Calculated properties

Within r²SCAN, the (100) surface plane of orthorhombic BiPSr<sub>2</sub>Zn (space group Cmc2<sub>1</sub>, orthorhombic) (8.8 Å film) is found to have an E<sub>vac</sub> − E<sub>VBM</sub> of 3.51 eV. Within HSE06, the (11-20) surface plane of trigonal BiHSrZn (space group P3m1, trigonal) (9.0 Å film) is found to have an E<sub>vac</sub> − E<sub>VBM</sub> of 4.57 eV. The (001) surface plane of monoclinic CrLa<sub>2</sub>O<sub>6</sub> (space group C2/c, monoclinic) (12.0 Å film) was studied in HISS+SOC, where its E<sub>vac</sub> − E<sub>VBM</sub> equals 6.42 eV. The (11-20) surface of KBrF6 (space group R-3m) (7.7 Å film) was studied in r²SCAN, where its E<sub>vac</sub> − E<sub>VBM</sub> equals 8.59 eV. Within HSEsol+SOC, a nanosheet of monoclinic Br<sub>4</sub>InOTa (space group C2, monoclinic) (4 layers) is found to have an E<sub>vac</sub> − E<sub>VBM</sub> of 6.53 eV. Within HSE06, the (010) surface plane of orthorhombic Cd<sub>2</sub>Hg<sub>3</sub>S<sub>3</sub>Se<sub>2</sub> (space group Imm2, orthorhombic) (8.5 Å film) is found to have an E<sub>vac</sub> − E<sub>VBM</sub> of 6.03 eV. Within r²SCAN+rVV10, a sheet of CaTlSCl (space group R3m) (1 layer) (remark: doubtful) is found to have an E<sub>vac</sub> − E<sub>VBM</sub> of 7.26 eV. The (010) surface plane of orthorhombic As<sub>2</sub>In<sub>3</sub>Sb (space group Cmc2<sub>1</sub>, orthorhombic) (11.4 Å film) was studied in PBEsol, where its E<sub>vac</sub> − E<sub>VBM</sub> equals 4.78 eV.